Simulation summary

MgCs3H5 (100) (I4/mcm), Cs termination above 2 H
functional: DFT-r2SCAN
surface relaxation Δz of the outer Cs atoms (relative to the slab center, outward positive): -0.07 Å

CuZrSi2 (102) (P4/nmm), CuSi termination above Zr
functional: DFT-r2SCAN
surface relaxation Δz of the outer Cu atoms (relative to the slab center, outward positive): -0.06 Å
surface relaxation Δz of the outer Si atoms (relative to the slab center, outward positive): -0.21 Å

Ag2CaF6 (011) (P-1), F termination above 2 F
functional: r²SCAN+rVV10
surface relaxation Δz of the outer F atoms (relative to the slab center, outward positive): -0.07 Å

Ca3ZnO4 (P4/mmm), (112) surface, ending in CaO over CaZnO2
functional: DFT-r2SCAN
surface relaxation Δz of the outer O atoms (relative to the slab center, outward positive): -0.11 Å
surface relaxation Δz of the outer Ca atoms (relative to the slab center, outward positive): -0.07 Å

layered perovskite Ti3La2Li2O10 (103), half a layer of TiO termination above O
functional: DFT-r2SCAN
surface relaxation Δz of the outer Ti atoms (relative to the slab center, outward positive): 0.01 Å
surface relaxation Δz of the outer O atoms (relative to the slab center, outward positive): 0.46 Å

ZnNi3B2 (001) (C2/m), Zn termination above Ni
functional: DFT-r2SCAN
surface relaxation Δz of the outer Zn atoms (relative to the slab center, outward positive): -0.14 Å

α-V5As3 (101), V termination above As
functional: DFT-r2SCAN
surface relaxation Δz of the outer V atoms (relative to the slab center, outward positive): -0.28 Å

sinoite (Si2ON2), (110)-oriented surface, SiN termination above O
functional: DFT-r2SCAN
surface relaxation Δz of the outer Si atoms (relative to the slab center, outward positive): -0.39 Å
surface relaxation Δz of the outer N atoms (relative to the slab center, outward positive): -0.05 Å